Simulation summary

Formula	System	Theory	Remark	Result
bare (111) face of platinum	reaction C2H3O2* → CH3* + CO2 at a full inhibitor layer of acetic acid (bound by AcOH → C2H3O2* + ½ H2; 7.2 per nm²), 1.67 nm² supercell	r2SCAN+rVV10	-	C-C distance at the transition state (a bond that the reaction breaks) 2.00 Å; O-Pt distance at the transition state (a bond that the reaction breaks, shorter of two) 2.18 Å; O-Pt distance at the transition state (a bond that the reaction breaks, longer of two) 4.23 Å; lower bound on the transition state's imaginary frequency 784 cm-1; zero-point correction to the activation barrier -0.12 eV
disordered RuO₂/Ru(0001) with 3.8 OH nm⁻², a stand-in for ruthenium's native oxide	reaction C2H3O2* → CH3* + CO2 at a full inhibitor layer of acetic acid (bound by AcOH + OH* → C2H3O2* + H2O; 3.8 per nm²), 1.57 nm² supercell	r2SCAN+rVV10	a structure isn't fully relaxed; its electronic state is in doubt; one patch of a glass that a learned potential made	C-C distance at the transition state (a bond that the reaction breaks) 2.15 Å; O-Ru distance at the transition state (a bond that the reaction breaks, shorter of two) 2.09 Å; O-Ru distance at the transition state (a bond that the reaction breaks, longer of two) 3.59 Å; lower bound on the transition state's imaginary frequency 444 cm-1; zero-point correction to the activation barrier -0.08 eV